the reaction SiF3CH3* → SiF2CH3* + F* on Mo(110) by RPBE//rev-vdW-DF2 (remark: DFT didn't follow the whole path; the reactant is unbound in this method, so this means little) -> barrier height from the adsorbed reactant to the transition state 0.71 eV